{"compound": "(Mg, Zr)-codoped w-Al0.75Sc0.25N with Mg on 8.33% and Zr on 8.33% of cation sites", "system": "cell and ions relaxed to zero stress, one Al28Sc12Zr4Mg4N48 SQS cell, single ferroelectric domain", "method": "LDA", "remark": "not checked against measurements", "elastic constant C11 [GPa]": 292, "elastic constant C12 [GPa]": 156, "elastic constant C13 [GPa]": 140, "elastic constant C33 [GPa]": 161, "elastic constant C44 [GPa]": 99}